First-principles data

O diffusion in the Σ9 symmetric tilt grain boundary of fcc Au with (114) boundary plane and [1-10] tilt axis was studied in r2SCAN (remark: this method missed its lab check), where its ΔE for moving the solute from its most stable bulk Au site to the segregation site (negative = downhill) equals -0.44 eV.
Within HISS, a Cd atom occupying a Sn lattice site (CdSn) in rutile SnO₂ (μ_tot(q = -1) = 1 μB, μ_tot(q = -2) = 0 μB) (remark: such values missed their lab check) is found to have a Franck–Condon energy EFC in final charge state -1, from the ground-state geometry of initial charge state -2 of 0.94 eV, a S (q = -1, from the q = -2 geometry) of 29, an effective phonon energy at charge -1, -1/-2 configuration coordinate of 27 meV, a Franck–Condon energy EFC in final charge state -2, from the ground-state geometry of initial charge state -1 of 1.40 eV, a S (q = -2, from the q = -1 geometry) of 41 and an effective phonon energy at charge -2, -1/-2 configuration coordinate of 30 meV.
Within r²SCAN ΔSCF, an In atom (neighbours O at 2.02, 2.07, 2.09 and 2.13 Å; nearest metal In at 3.20 Å; 3.0 Å from the defect) at interstitial H (charge +1; as a hydroxyl; nearest metals Zn at 2.4 Å, In at 2.7 Å, In at 2.8 Å, In at 3.0 Å and In at 3.5 Å) in a-In-Zn-O (cation ratio In:Zn = 5:1) (remark: not checked against measurements; a learned potential made the glass; without the cell's charged background, about 0.2 eV higher per unit of positive charge) is found to have an In 3d BE shift vs. mean In BE of the defect-free film of 0.39 eV.
Within binary-encounter-Bethe (BEB) theory on G0W0 levels//ωB97X-D3(BJ), gaseous H2O2 (name: hydrogen peroxide) (remark: not checked against measurements) is found to have a Maxwellian-averaged ionization rate coefficient at an electron temperature of 2 eV of 3.9e-17 m³/s, a Maxwellian-averaged ionization rate coefficient at an electron temperature of 3 eV of 4.2e-16 m³/s, a Maxwellian-averaged ionization rate coefficient at an electron temperature of 5 eV of 3.5e-15 m³/s and a Maxwellian-averaged ionization rate coefficient at an electron temperature of 10 eV of 2.2e-14 m³/s.
A surface Zn atom (bonded to 3 O, and to C of the adsorbate; 1.0 Å below the adsorbate-free surface's top heavy atom) beside reacted ZnEt2 (split into C2H5Zn (on O) and C2H5 (on Zn)) on hydroxyl-terminated wurtzite ZnO(0001) with bridging OH at a surface density of 5.6 nm⁻² (coverage 0.92 × 10¹⁴ cm⁻²) was studied in r²SCAN+rVV10 (remark: the slab has an unscreened polarization field; other products may be lower), where its shortest Zn–O bond equals 1.98 Å, its maximum Zn–O bond length equals 2.14 Å and its interatomic distance of the Zn-C bond (substrate to adsorbate) equals 2.00 Å.
Within ωB97M-V/SMD//B3LYP-D4, HF-mediated Si–O bond cleavage of Si(OH)₃-OH in water (1 M etchant, 6 more waters treated explicitly, associative channel) (remark: this method missed its lab check) is found to have an Eel(product complex) − Eel(separated reactants) of -71.1 kJ/mol.
A Cl–H defect pair (Cl_O–Hᵢ) in Cu₂O (space group Pn-3m) (charge 0, atom: Cu with 1 O at 1.96 Å, 1 Cl at 2.19 Å and 2 Cu at 2.41 to 2.52 Å, part of the defect) was studied in r2SCAN, where its Cu Bader charge q (ground state) equals 0.43 e and its change in Cu Bader charge relative to the perfect crystal equals -0.12 e.
A Ga atom (bonded to 4 O; 3.28 Å from the defect) at interstitial H (charge -1; as H on metal; nearest metals Zn at 1.7 Å, Ga at 1.7 Å, Zn at 2.8 Å, Ga at 3.1 Å and Ga at 3.1 Å) in a-Ga-Zn-O (cation ratio Ga:Zn = 5:1) was studied in r2SCAN (remark: not checked against measurements; a learned potential made the glass; usually not the lowest form at this charge; without the cell's charged background, about 0.2 eV higher per unit of positive charge; with the core hole its sign may differ), where its initial-state Ga 1s core-level binding energy shift relative to the Ga average in the defect-free film equals -0.10 eV and its initial-state ΔBE(Ga 1s) vs. the same atom without the defect equals -0.18 eV.
cation-codoped polar orthorhombic HfO₂ containing Al (6.25% of cation sites) and Mo (3.12% of cation sites) (all stresses relaxed to zero, one SQS model Hf₂₉Al₂MoO₆₄, homogeneous (not domain-wall) switching with polar and spacer layers swapped) was studied in HSE06 on r²SCAN+rVV10 geometries (remark: not checked against measurements; may be too low, as this method's own top may lie elsewhere), where its polarization switching barrier equals 8.9 meV per formula unit.
Dissolved Cd in NiSi2 (space group Fm-3m) (rich limits set by the pure elements or spontaneous vacancies, ignoring other compounds) was studied in RPBE on r²SCAN geometries (remark: the same calculation in r2SCAN missed its lab check; this route is in doubt), where its equilibrium activation energy for diffusion by the Si vacancy mechanism, relative to its most stable site (Ni-rich limit) equals 1.35 eV and its Q (V_Si mechanism, equilibrium, Si-rich, from the most stable site) equals 1.82 eV.
Vacancy-mediated migration of Pt in NiSi (space group Pnma) (initial Pt substitution on the Si sublattice with an Si vacancy, most stable pair places Pt on a Ni site, setting b < a < c) was studied in PBEsol on r²SCAN geometries (remark: the same calculation in r2SCAN missed its lab check; may not be converged with the cell's size), where its diffusion activation energy at constant vacancy concentration equals 1.06 eV.
Within LDA on r²SCAN+rVV10 geometries, a shorted capacitor of polar (Pca21) HfO2 (001) between Mo(110) electrodes (8 cation planes thick, bcc Mo strained to fit the film, abrupt single-domain model, polarization counted from cubic fluorite, with 1 O added for each outermost cation at its top interface, polarized away from the top interface) (remark: not checked against measurements) is found to have an out-of-plane electric field in the film (negative when opposite to the polarization) of 0.2 MV/cm.
P42/nmc tetragonal Hf₀.₅Zr₀.₅O₂ containing 6.25% magnesium and 12.5% niobium on the metal sites (unstressed, disorder represented by a single Hf₁₃Zr₁₃Nb₄Mg₂O₆₄ quasirandom cell) was studied in r²SCAN+rVV10 (remark: the tetragonal cell is distorted, and is tetragonal only on average), where its Bader charge of Nb (average) equals 2.87 e, its Bader charge of Hf (average) equals 2.74 e, its Bader charge of Zr (average) equals 2.69 e, its Bader charge of Mg (average) equals 1.77 e and its Bader charge of O (average) equals -1.34 e.
the cleavage of the Si–Si bond in the Si cluster model SiH₂(SiH₃)-SiH₃ by aqueous OH⁻ (1 M etchant, 4 more waters treated explicitly, associative channel) was studied in DLPNO-CCSD(T)/CBS//B3LYP-D4 plus ωB97M-V/SMD solvation (remark: this method missed its lab check; the change with temperature is unreliable), where its common logarithm of the transition-state theory (TST) rate per bond per second in 1 molar etchant at 80 °C equals 2.8.
Ta-doped β-Ga₂O₃ (C2/m, 8.33% of Ga sites substituted, 3.2×10²¹ cm⁻³) (r2SCAN cell dimensions of the dopant-free crystal, periodic neutral dopants on 6-coordinate sites with O ligands, local point group m, spin-orbit effects excluded) was studied in HSE06 on r²SCAN geometries (remark: not checked against measurements; dopant states pin the Fermi level, so the carrier count is an estimate), where its computed average majority-spin in-gap impurity band energy relative to the VBM equals 4.04 eV, its computed offset from the valence band maximum to the bottom of the majority-spin in-gap dopant band equals 3.78 eV, its computed E_top − E_VBM of the majority-spin in-gap impurity band equals 4.14 eV, its fractional occupancy f of the majority-spin impurity band within the gap equals 100 %, its degree of localisation on Ta of the majority-spin impurity band in the gap equals 78 % and its combined contribution of the sites adjacent to the Ta dopant to the spin-majority defect band in the gap equals 10 %.
Within r2SCAN, a P–P defect pair (PSi–PSi) in β-Si₃N₄ (μ_tot(q = -1) = 1 μB, μ_tot(q = -2) = 0 μB) (remark: it has rearranged away from the named sites; one charge is never the lowest (negative U)) is found to have a configuration coordinate displacement ΔQ for the -1/-2 transition of 2.12 amu^½ Å and a peak atomic displacement for the -1/-2 charge-state pair of 0.26 Å.